First-principles data

FeO2 (iron dioxide) [Pa-3] was studied in r²SCAN+U (remark: the magnetic order is undecided), where its net magnetic moment equals 0.00 μB/atom.
Within HSE06 hybrid DFT, Rb2GeF6 [P63mc] is found to have a computed least direct gap of 8.73 eV.